Formula, Space group, Theory, Result, lab value
gold aluminum sulfide (AuAlS₂), P4₂/m, MACE-MPA-0 (machine-learned potential), formation energy per atom -0.7 eV per atom, -
scandium(III) sulfide, Immm, LDA, theoretical band gap Eg 0.7 eV, Sc2S3 (Fddd): band gap = 2.8 eV